Simulation summary

Pb2RuSnO6 (P4/mmm), at 15 GPa
functional: DFT (PBE)
degree of spin polarisation around E_F: 8.84 %

V4AlSe8 (F-43m)
functional: DFT (PBE)
remark: doubtful: the average over energy may be far from the value at the Fermi level itself, and can even change the other way
degree of spin polarisation around E_F: -25.35 %

LiLaRu2O6 (P4/mmm)
functional: SCAN
remark: doubtful
degree of spin polarisation around E_F: -81.48 %

K4CrPtF12 (R-3m)
functional: PBE+U
remark: doubtful: the average over energy may be far from the value at the Fermi level itself, and can even change the other way
degree of spin polarisation around E_F: 51.86 %

Ca3Fe2O6 (I4/mmm), on the lattice of Sr3Fe2O6
functional: DFT-LDA
degree of spin polarisation around E_F: -50.89 %
largest atomic spin magnetic moment: 2.842 μ_B

manganese nickel nitride (Mn3NiN) (Pm-3m), +1.5% axial strain in the [001] direction
functional: DFT (PBEsol)
degree of spin polarisation around E_F: 1.07 %
largest atomic spin magnetic moment: 2.013 μ_B
energy difference ΔE with respect to the unstrained lattice: 1.239 meV per atom
applied uniaxial stress (σ > 0 for tension): 2.814 GPa

Lu2FeCoC2 (Pmmm), +1.2% biaxial strain in the (100) plane
functional: DFT (PBEsol)
degree of spin polarisation around E_F: -26.85 %
largest atomic spin magnetic moment: 1.164 μ_B
energy difference ΔE with respect to the unstrained lattice: 4.592 meV per atom
direction-averaged in-plane stress σ_ip (positive for tension): 4.244 GPa

VGe3 (Pm-3n), +0.75% axial strain in the [111] direction
functional: DFT (PBEsol)
remark: doubtful
degree of spin polarisation around E_F: -39.97 %

InVO2Se2 (P-6m2)
functional: DFT-LDA
degree of spin polarisation around E_F: -25.36 %
largest atomic spin magnetic moment: 0.426 μ_B

Sr2TiRuO6 (P4/mmm), +1.6% (001) biaxial strain
functional: DFT (PBEsol)
remark: doubtful
degree of spin polarisation around E_F: 13.12 %
largest atomic spin magnetic moment: 0.278 μ_B

Heusler TiCo2Sn (Fm-3m), at 1.5 GPa
functional: DFT (PBEsol)
remark: doubtful: the average over energy may be far from the value at the Fermi level itself, and can even change the other way
degree of spin polarisation around E_F: 53.50 %

Hf2Nb2CrN5 (R3m)
functional: DFT (PBEsol)
remark: doubtful
degree of spin polarisation around E_F: -11.71 %